Calculated properties

Crystal; System; Method; Remark; Result
the gas-phase reaction Cr(CO)4 → Cr(CO)3 + CO; -; CCSD(T)//PBE0-D3(BJ); a ground state's spin is unsure; bond dissociation enthalpy, ΔH_298 188.3 kJ/mol
gas-phase reaction Sn(NH2)2 → Sn(NH2) + NH2; -; r2SCAN-D4//PBE0-D3(BJ); not checked against measurements; bond dissociation enthalpy, ΔH_298 303.2 kJ/mol
the gas-phase reaction Pt(iPr-fmd)2 → Pt(iPr-fmd) + iPr-fmd; iPr-fmd: N,N'-diisopropylformamidinato; PBE0-D3(BJ); not checked against measurements; "bond dissociation enthalpy, ΔH_298 443.9 kJ/mol; ΔS of reaction at T = 298 K and p = 1 bar 246 J/(mol K)"
the gas-phase reaction AlMe2(SMe) → AlMe2 + SMe; -; CCSD(T)//PBE0-D3(BJ); not checked against measurements; bond dissociation enthalpy, ΔH_298 382.8 kJ/mol
gas-phase reaction Zr(NMe2)3(OiPr) → Zr(NMe2)3 + OiPr; -; PBE0-D3(BJ); not checked against measurements; "bond dissociation enthalpy, ΔH_298 469.4 kJ/mol; ΔS of reaction at T = 298 K and p = 1 bar 169 J/(mol K)"
the gas-phase reaction SeF → Se + F; -; r2SCAN-D4//PBE0-D3(BJ); -; bond dissociation enthalpy, ΔH_298 338.4 kJ/mol
gas-phase reaction Cu(hfac)(CNMe) → Cu(hfac) + CNMe; CNMe: methyl isocyanide, hfac: hexafluoroacetylacetonato; ωB97M-V//PBE0-D3(BJ); this method missed its lab check; "bond dissociation enthalpy, ΔH_298 176.7 kJ/mol; ΔG (298 K, 1 bar) 138 kJ/mol; ΔG (500 K, 1 bar) 109 kJ/mol; ΔG (700 K, 1 bar) 81 kJ/mol"
gas-phase reaction ZnCl2(NHMe2) → ZnCl2 + HNMe2; -; PBE0-D3(BJ); not checked against measurements; "bond dissociation enthalpy, ΔH_298 100.6 kJ/mol; ΔS of reaction at T = 298 K and p = 1 bar 136 J/(mol K)"